Simulation summary

Within DFT-PBEsol, K₂S₃(100) in Cmc2₁ (film thickness 7.2 Å) is found to have a calculated Eg (direct) of 1.642 eV. Within DFT (LDA), a nanosheet of MgPSe₃ in R3̄ (2L) is found to have an electron affinity (EA) of 4.09 eV. Within DFT-r2SCAN, gold incorporated on the silver sublattice in AgCu₄Ti₃ in Pmm2 (1 of 4 replaced) is found to have an electronic density of states near the Fermi level (within about 0.4 eV) of 0.757 states/eV per atom. β-BMo(100) in Cmcm (film thickness 9.4 Å) was studied in DFT-HSE06, where its electronic density of states near the Fermi level (within about 0.2 eV) equals 0.383 states/eV per atom. Within DFT-PBEsol, Al₃Au₃La in Pmmn is found to have a cell volume per atom of 19.1 Å^3/atom. Within DFT-PBEsol, KAuTe2 in P4/mbm is found to have an average electron effective mass of 0.58 m0. A neutral vacant nickel site in Au₂InNi in P4/mmm (relative to the pure elements, supercell of 32 atoms) was studied in r²SCAN+rVV10, where its energy of formation equals 0.03 eV. BaIO₆Rh(112̄0) in P312 (film thickness 10.5 Å) was studied in DFT (LDA), where its E_vac − E_VBM equals 5.38 eV. delafossite CoO₂Pd was studied in DFT-r2SCAN, where its electronic density of states near the Fermi level (within about 0.4 eV) equals 0.180 states/eV per atom. BaCuSi in P4/nmm was studied in rVV10, where its electronic density of states near the Fermi level (within about 0.2 eV) equals 0.544 states/eV per atom. Within rev-vdW-DF2, HfSe₆SnTa in R3 is found to have a formation enthalpy of -0.79 eV/atom. Lu substituting for Sc in ScTi3 in P63/mmc (1 in 6) was studied in SevenNet-l3i5 (machine-learned potential), where its substitutional energy equals 0.11 eV. As₂O₆Ra(101̄1) in P3̄1m (film thickness 13.9 Å) was studied in DFT-r2SCAN, where its electron affinity (EA) equals 3.08 eV. Within DFT-HSE06, a neutral vacant palladium site (8-fold site) in ordered Hf₁.₅Ti₀.₅Pd in P4mm (supercell of 24 atoms) is found to have an electronic density of states near the Fermi level (within about 0.4 eV) of 0.600 states/eV per atom. ordered Cd₀.₈Hg₀.₂Te(010) in Cm (film thickness 4.6 Å) was studied in DFT-HSE06, where its E_vac − E_VBM equals 5.78 eV. In₃La₃RhSn₂(101̄0) in P6̄2m (film thickness 13.3 Å) was studied in DFT-PBEsol, where its electronic density of states near the Fermi level (within about 0.2 eV) equals 0.602 states/eV per atom. Within DFT-PBEsol, the (110) surface of V4Mo5 in I4/mmm (6.5 Å film) is found to have a surface energy per unit area of 3.09 J/m². Within DFT-HSE06, H₆Mg₂Sr(101̄1) in P3̄1m (film thickness 10.0 Å) is found to have a separation of the film's two opposite outermost atomic planes of 8.956 Å and a shortest interatomic distance d_min of 1.870 Å. Within DFT-r2SCAN, PdW15 in R-3m (close pair) (remark: doubtful) is found to have a pairwise interaction energy ΔE_int (positive = repulsive) of -0.626 eV. full-Heusler Co₂MnSi was studied in PBEsol+DMFT, where its largest screened d-shell local moment in the paramagnetic phase equals 3.275 Bohr magnetons and its maximum equal-time d-shell moment equals 3.480 Bohr magnetons. Ba2AlSiP in P21/m was studied in DFT-PBEsol, where its G_VRH equals 12.27 GPa, its E_Hill equals 31.94 GPa, its νH equals 0.302, its polycrystalline longitudinal elastic wave velocity vl equals 3.358 km/s, its transverse sound velocity vt of the polycrystalline aggregate equals 1.789 km/s and its Debye temperature from elastic wave velocities equals 188.9 K. MoSSe in R3m was studied in rVV10, where its orientationally averaged effective hole mass (harmonic average) equals 0.904 m0. MgRhRuSi in F4̄3m was studied in SevenNet-l3i5 (machine-learned potential), where its formation enthalpy equals -0.60 eV/atom. Within DFT-PBEsol, As substituting for S in Ag2CdSnS4 in I-42m (1 in 16) is found to have a substitutional energy of 1.38 eV.